Within r2SCAN+rVV10, CdMg₂Se₅Zn₂ (Imm2) is found to have an E_f of -1.04 eV/atom.
Within r²SCAN, Fe₇Mn₂ (P3̄m1) is found to have an E_f of 0.10 eV/atom.
Within r²SCAN, PPt₈Sr₂ (Amm2) is found to have an E_f of -0.79 eV/atom.
Within r2SCAN+rVV10, Th5As4Te (R-3m) is found to have an E_f of -1.53 eV/atom.
Within r2SCAN+rVV10, GeS₂Sc₃ (Immm) is found to have an E_f of -1.79 eV/atom.
Within r²SCAN, NaYS2 (R-3m) is found to have an E_f of -2.15 eV/atom.
HgAl2Te4 (I-4) was studied in r²SCAN, where its E_f equals -0.48 eV/atom.
Within r²SCAN, GaGeO₃ (C2/c) is found to have an E_f of -1.61 eV/atom.